HgGeTeO₆ (P312) was studied in r2SCAN-L, where its volume per atom equals 12.6 Å³ per atom.
La₄N₂O₃ (C2/m) (biaxially strained by +2.4% in the (001) plane) was studied in r2SCAN, where its volume per atom equals 19.8 Å³ per atom.